Simulation summary

According to GGA-PBEsol, wz-AlN:Ca,Ti with 16.7% Ca and 16.7% Ti as percentages of all cation sites ((0001) film, -2% biaxial strain, Al32Ca8Ti8N48 SQS cell, homogeneous polarization switching via the h-BN-like structure) (remark: the same calculation in r2SCAN+rVV10 missed its lab check; real films switch at far lower fields) has an intrinsic coercive field from the maximum slope of the switching path, forward of 38.7 MV/cm and a backward intrinsic coercive field (maximum-slope estimate from the switching path) of 37.5 MV/cm.
At the PBEsol ΔSCF on r²SCAN geometries level, an O atom (bonded to 3 Al at 1.70 to 1.86 Å; 2.7 Å from the defect's centre; 3.3 Å into the amorphous Al2O3 from the electrode's outer plane) at interstitial O (1.4 Å outside the electrode's outer plane) in a stack of W(110)/a-Al2O3/W(110) (+6.2 O/nm²) (remark: atoms' shifts narrowly missed their lab check; one small model of the interface; the stack has a lower, rebuilt form) shows an O 1s chemical shift relative to the same atom in the absence of the defect of -0.27 eV, an O 1s binding-energy shift excluding final-state screening, vs. the same atom with no defect of -0.32 eV and a final-state component of the O 1s CLS vs. the same atom in the defect-free cell of 0.05 eV.
At the HSE level, the (Vac_N–In_Ga) defect complex in hexagonal GaN (charge 0, spin 1/2, about Cs symmetry, nucleus: Ga with 3 N at 1.95 Å, with the most spin) (remark: the isotropic part lacks core polarization) shows an isotropic hyperfine parameter a(⁶⁹Ga) of 1245 MHz and a ⁶⁹Ga anisotropic hyperfine parameter b (A∥ = a + 2b) of 57.0 MHz.
According to ωB97X-D3(BJ), gaseous Y(vinyl)3⁻ (doublet, anion of: trivinylyttrium) has a ZPVE of 3.250 eV.
According to ωB97X-D3(BJ), the transition state of the gas-phase abstraction Co(Me-amd)2 + CH3 → Co(CH3NC(CH3)NCH2)(Me-amd) + CH4 (triplet path; Me-amd: N,N'-dimethylacetamidinate) has a d(C–H) of the breaking bond of 1.26 angstrom, a MBO(C–H) for the breaking bond of 0.61, a length of the developing carbon–hydrogen bond of 1.47 angstrom and a Mayer bond order of the forming C-H bond of 0.42.
At the RPBE//rev-vdW-DF2 level, the reaction AlH(CH3)* → Al(CH3)* + H* on Al-terminated D023-ZrAl3(110) shows an ETS − EIS, with the adsorbed reactant as initial state of 0.24 eV.
At the r²SCAN level, vacancy-assisted Os migration in hexagonal NbN (P-6m2) (replacing niobium, with a niobium-site vacancy as its partner) shows a q_Bader(Os) at the transition state of 0.60 e, a m_Os at the TS of 0.62 Bohr magnetons, a relaxation volume ΔV_rel at the transition state of -2.4 Å^3, a minimum Os-N distance at the transition state of 2.15 angstrom and a minimum Os-Nb distance at the transition state of 2.74 angstrom.
At the r²SCAN level, an extra Rh atom in amorphous ZnSnO3 (Fermi level at mid-gap) (remark: not checked against measurements; a learned potential made the glass) shows a ground-state charge state of 3 e.
At the HSE level, C on O's site next to Sc on Hf's site in monoclinic HfO2 (P21/c) (charge +2, spin 1/2, on the O site with 3 Hf at a mean 2.08 Å, about C1 symmetry, nucleus: Hf with 7 O at 2.07 to 2.21 Å, 2.9 Å from the atom with the most spin) (remark: the isotropic part lacks core polarization) shows an A_iso(¹⁷⁷Hf) of 17.9 MHz and a dipolar ¹⁷⁷Hf hyperfine coupling constant T (A∥ = a_iso + 2T) of 1.99 MHz.
At the G0W0@ωB97X-D3(BJ)//ωB97X-D3(BJ) level, gaseous MgCp(iPr) (name: (cyclopentadienyl)(isopropyl)magnesium) (remark: not checked against measurements) shows an ionization energy of occupied level 8, counted from the highest, degenerate levels grouped of 13.8 eV, an ionization energy of occupied level 9, counted from the highest, degenerate levels grouped of 14.0 eV, an ionization energy of occupied level 10, counted from the highest, degenerate levels grouped of 14.7 eV, an ionization energy of occupied level 11, counted from the highest, degenerate levels grouped of 17.6 eV, an ionization energy of occupied level 12, counted from the highest, degenerate levels grouped of 18.0 eV and an ionization energy of occupied level 13, counted from the highest, degenerate levels grouped of 18.2 eV.
According to DFT-LDA, the perovskite polymorph of GdScO3 ((110)-oriented film under +2% biaxial strain, Pnma phase) (remark: not checked against measurements) has an elastic strain energy relative to the stress-free state of 16.1 meV per formula unit and an average in-plane normal stress (positive in tension) of 1.6 GPa.
According to PBEsol on r²SCAN geometries, one impact of a neutral 50 eV Ar atom on Br/Si(100)-(2×1) (two Br per dimer, one on each atom) (incident at 30° from the normal, on a line that passes 1.73 Å from Br 2.1 Å above the top and 1.54 Å from Si 1.2 Å below the top, slab at 0 K, at the moment of the greatest force on the projectile) (remark: not checked against measurements; one trajectory, not a mean) has a potential energy relative to the slab at rest and the projectile at infinity of 21.97 eV.
At the RPBE level, the W monomer on Ru(0001) with a quarter of the first-layer atoms replaced by Ag (remark: not checked against measurements; the added element's arrangement is assumed) shows a lowest hopping diffusion barrier of 2.257 eV and an activation energy for adatom exchange with a surface atom of 1.943 eV.
At the r²SCAN level, Rh_Ga in zinc blende GaP (lowest formation energy configuration for each q) (remark: the spin is unsure; not checked against measurements) shows an algebraically smallest eigenvalue of Pij, the elastic dipole tensor, in the 0 charge state (positive if the crystal expands) of -7.9 eV, an intermediate eigenvalue of the elastic dipole tensor in charge state 0 (positive for lattice expansion) of -7.3 eV and a largest eigenvalue of the defect force-dipole tensor at charge 0 (positive when the defect expands the lattice) of 6.3 eV.
At the r²SCAN+rVV10//rev-vdW-DF2 level, Al(Me-amd)Cl2 adsorbed on Al/Cu-terminated θ-CuAl2(101) (Me-amd: N,N'-dimethylacetamidinate) (remark: the same calculation in rev-vdW-DF2 missed its lab check; some starts fell apart, so it may be short-lived) shows a surface binding energy of the adsorbate, Eb (negative if bound) of -1.80 eV and a ΔEf (vs. Al(s), CH4(g), NH3(g), HCl(g), H2(g)) of -0.41 eV.
At the BEEF-vdW on rev-vdW-DF2 geometries level, an ordered monolayer of the phosphonic acid C6H6F9O3P (R-PO(OH)2 → RPO3H* + ½ H2, R = 1H,1H,2H,2H-perfluorohexyl) on bare Rh(111) (2.68 molecules per nm², 1 per cell) (remark: this kind of calculation missed its lab check; such changes were mostly too negative) shows a ΔWF upon coating of 0.09 eV.